Within r2SCAN, an As dangling bond (backed by one Al, one Ga and one In) with added O near the interface of Al2O3 on As-terminated In0.5Ga0.5As(001) (0.8 Å from interface 2 on the In0.5Ga0.5As side, bottom As-terminated In0.5Ga0.5As(001) surface in contact with Al2O3) (remark: one site in one model; the defect moves or rebonds away from this site; the site was built around H, so may be tight; a lower structure may be missing; the passivant also bonds to other atoms; not checked against measurements) is found to have a passivation reaction energy relative to O2 molecules, with the Fermi level at In0.5Ga0.5As midgap (negative if exothermic) of -3.28 eV and a passivation reaction energy (negative if exothermic) from H2O, releasing H2 (Fermi level at mid-gap of In0.5Ga0.5As) of -0.79 eV.
a Si dangling bond (backed by two Si and one O) with added O near the interface of SiO2 on Si0.75Ge0.25(001) strained to Si (distance from interface 2 into the Si0.75Ge0.25: 0.8 Å) was studied in r2SCAN (remark: one site in one model; the site was built around H, so may be tight; a lower structure may be missing; the passivant also bonds to other atoms; not checked against measurements), where its passivation reaction energy relative to O2 molecules, with the Fermi level at Si0.75Ge0.25 midgap (negative if exothermic) equals -3.66 eV and its passivation reaction energy (negative if exothermic) from H2O, releasing H2 (Fermi level at mid-gap of Si0.75Ge0.25) equals -1.18 eV.
a Si dangling bond (backed by three Si) with added O near the nitrided SiO2/Si(001) interface (1.4 Å deep in Si, measured from interface 1) was studied in HISS (remark: one site in one model; the site was built around H, so may be tight; a lower structure may be missing; the passivant also bonds to other atoms; the defect moves or rebonds away from this site; not checked against measurements), where its reaction energy ΔE for passivation with a reservoir of O2 molecules (Fermi level in the middle of the silicon band gap, negative when exothermic) equals -3.26 eV and its reaction energy for defect + H2O → passivated defect + H2 (negative if exothermic), Fermi level at midgap of Si equals -0.50 eV.
Within HISS, a Si dangling bond (backed by three C) with added O near the interface of nitrided SiO2 on the polar faces of 4H-SiC (nitrided SiO2/4H-SiC interface 1 (Si face, (0001)), 0.7 Å into the 4H-SiC) (remark: one site in one model; the site was built around H, so may be tight; a lower structure may be missing; the passivant also bonds to other atoms; not checked against measurements) is found to have a passivation reaction energy referenced to O2 molecules, with the Fermi level at midgap of 4H-SiC (negative = exothermic) of -3.97 eV and a passivation reaction energy (negative if exothermic) from H2O, releasing H2 (Fermi level at mid-gap of 4H-SiC) of -1.21 eV.
a Si dangling bond (backed by one Ge, one O and one Si) with added O near the interface of HfO2/SiO2 on Si0.5Ge0.5(001) strained to Si (0.6 Å into the Si0.5Ge0.5 from interface 1, the upper (001) face of Si0.5Ge0.5 against SiO2) was studied in r2SCAN (remark: one site in one model; the site was built around H, so may be tight; a lower structure may be missing; the passivant also bonds to other atoms; not checked against measurements), where its passivation reaction energy relative to O2 molecules, with the Fermi level at Si0.5Ge0.5 midgap (negative if exothermic) equals -5.11 eV and its passivation reaction energy (negative if exothermic) from H2O, releasing H2 (Fermi level at mid-gap of Si0.5Ge0.5) equals -2.63 eV.